DFT results

formula, space group, system, functional, remark, surface energy [J/m2]
FeNbSe3, "P-31c, #163", (10-11) face, r²SCAN+rVV10, perhaps lowered by a distortion, 0.5
La2Cd2Zn15, R-3m, (11-20) surface, DFT-r2SCAN, -, 1.1
β-potassium chromate, -, "(001) face, no spin", r²SCAN+rVV10, -, 0.4
NaAsS2, "P21/c, #14", (100) face, DFT-r2SCAN, -, 0.1
La3ZnSi3, "Cmcm, #63", (001) face, DFT-r2SCAN, -, 0.7
Mg24Zn4Ni3SnO32, "I4/mmm, #139", (100) face, DFT-r2SCAN, may be polar, 0.9
La2Ni4Ge3As, P4mm, "(001) surface, no spin", DFT-r2SCAN, -, 1.2
Ti2Si, "I4/mcm, #140", (211) face, DFT (LDA), -, 2.5
molybdenum borocarbide (Mo2BC), "Cmcm, #63", (010) face, DFT-PBEsol, -, 2.2
MgHg2Se2S, "Cmc21, #36", (100) face, r²SCAN+rVV10, -, 0.3
Ca2TiRuO6, "P21/c, #14", (012) face, DFT-r2SCAN, -, 1.5
NiVTe2, "Pmna, #53", (010) face, r²SCAN+rVV10, -, 0.2
TaVO5, "P4/n, #85", (001) face, DFT-r2SCAN, -, 0.5
Mn2CoSn, Imm2, (112) surface, DFT-r2SCAN, -, 1.0
Nb3WMo6, "P21/m, #11", (113) face, DFT-r2SCAN, -, 2.9
Zr3O, P6322, (10-10) surface, DFT-r2SCAN, -, 1.9
K2Zn3O4, "C2/c, #15", (110) face, DFT-r2SCAN, -, 0.5
Hf3AuN, "Cmcm, #63", (011) face, DFT-r2SCAN, -, 2.0
Ca16Ge16PN31, "C2, #5", (001) face, DFT-r2SCAN, -, 1.4
4Hb-tantalum disulfide, "P63/mmc, #194", (0001) face, r²SCAN+rVV10, -, 0.2
Zr3SnO8, "P-1, #2", (112) face, DFT-r2SCAN, -, 1.3
Cu3Au4, "I4/mmm, #139", (107) face, RPBE, -, 0.7
BaCu2Se2, "I4/mmm, #139", (001) face, DFT-r2SCAN, -, 0.6
ordered CuGa0.25Al0.75S2O8, "C2/m, #12", (20-1) face, DFT-r2SCAN, -, 0.3
ordered Ba0.5Ca0.5O, "Pnma, #62", (102) face, DFT-r2SCAN, -, 0.8
WPd7, I4/mmm, (001) surface, DFT-r2SCAN, -, 1.6
Pd4B, "C2/c, #15", (021) face, RPBE, -, 1.1
β-Y5Mg24, -, (111) face, DFT-r2SCAN, -, 0.9
HfRh, "Pm-3m, #221", (210) face, r²SCAN+rVV10, -, 2.2
CuZnZrTe3, "C2/m, #12", (20-1) face, r²SCAN+rVV10, -, 0.3
ordered Sn0.9375Ge0.0625S2, "R-3m, #166", (10-11) face, DFT-r2SCAN, -, 0.4
zinc-blende GeSi, F-43m, (100) surface, DFT-r2SCAN, may be polar, 1.3